Calculated properties

hafnium(IV) oxide (#14), baddeleyite structure, axes a < b < c, β = 100°, in tension along [10-1], other stresses relaxed by r2SCAN meta-GGA (remark: this method missed its lab check; the functionals may not fail in the same way) → theoretical tensile strength, taken at the first true-stress peak 17.4 GPa, ideal strength normalized by Young's modulus 0.107
gallium monoarsenide (#216), ordered alloy with B substituting for 1 of 8 Ga atoms, neutral Ga7BAs8 cell of symmetry F-43m, in tension along [111], other stresses relaxed by HSE06 on r²SCAN geometries (remark: not checked against measurements; a rough estimate, from a coarse k-mesh; earlier instabilities weren't tested) → estimated ideal tensile strength σ_ideal at the r2SCAN peak-stress strain 10.2 GPa
perfect crystal of bcc Mo, pulled normal to (111) at 0 K with the lateral lattice held and no shear, in its smallest cell, which allows no slip by DFT (PBEsol) (remark: not checked against measurements) → highest normal stress reached in ideal tensile deformation 45.9 GPa
elemental silicon (#227), ordered alloy with Ge substituting for 1 of 32 Si atoms, neutral Si31Ge cell of symmetry I-43m, in tension along [111], other stresses relaxed by DFT (PBEsol) (remark: not checked against measurements; earlier instabilities weren't tested) → theoretical tensile strength, taken at the first true-stress peak 20.0 GPa, nominal tensile strain at the stress maximum 20 %, relative change in theoretical tensile strength σ_th vs. the pure host -1.0 %